Calculated properties

Calculations on Nb₆I₁₃F (space group C222₁) with r²SCAN+rVV10 yield an incompressibility of 16 GPa. With r²SCAN, we obtain for Nb₃O₄N₂ (space group P4₂/n) an incompressibility of 201 GPa.